Q: What does PBEsol on r2SCAN+rVV10 geometries give for a free-standing HfO2 slab (parent phase: polar orthorhombic Pca21, orientation: (001), cation layers: 6) (polar c axis, 26 Å² surface cell with 3 H2O adsorbed per face and 1 H⁺ moved from the P+ face to the P− face) (remark: not checked against measurements)?
A: The surface energy (mean of both faces, relative to the crystal and free H2O at 0 K) is -0.66 J/m^2, the energy with respect to the bulk monoclinic (P21/c) phase and isolated H2O at 0 K is -119.6 meV per cation and the energy of the parent bulk crystal relative to the bulk monoclinic (P21/c) phase is 60.0 meV per cation.

Q: What does one-shot HSE06 on r2SCAN+rVV10 orbitals and geometries give for a free-standing Hf0.5Zr0.5O2 slab (parent phase: monoclinic P21/c, orientation: (100), cation layers: 3) (clean surfaces, Hf and Zr occupying alternate lattice planes) (remark: not checked against measurements; it may have no barrier to the lower form; only metastable)?
A: The surface energy (mean of both faces) is 2.07 J/m^2 and the ΔE vs. bulk monoclinic (P21/c) is 1182.7 meV per cation.

Q: What does r2SCAN on r2SCAN+rVV10 geometries give for a free-standing ZrO2 slab (parent phase: monoclinic P21/c, orientation: (101), cation layers: 3) (no adsorbates) (remark: not checked against measurements; it may have no barrier to the lower form; only metastable)?
A: The surface energy (mean of both faces) is 1.92 J/m^2, the ΔE vs. bulk monoclinic (P21/c) is 1656.5 meV per cation and the magnitude of the vacuum potential step across the slab is 0.01 eV.